Computed values

DFT-r2SCAN predicts that a (010)-oriented surface of Co<sub>3</sub>Ni<sub>8</sub> intermetallic (C2/m) (terminated by Co<sub>3</sub>Ni<sub>8</sub> over Co<sub>3</sub>Ni<sub>8</sub>) has a Ni magnetic moment (topmost sites, within atomic spheres) of 0.85 Bohr magnetons and a Co magnetic moment (topmost sites, within atomic spheres) of 2.14 Bohr magnetons. DFT-r2SCAN gives a CuZn<sub>2</sub>As<sub>2</sub>O<sub>8</sub>(011) slab (P-1) (terminated by Zn over O) a Cu magnetic moment (topmost sites, within atomic spheres) of 0.68 Bohr magnetons.